tetragonal Ir<sub>2</sub>MgNb<sub>2</sub> (space group P4/mbm, No. 127), (100) slab, 3.8 Å thick film; HSEsol; workfunction 4.29 eV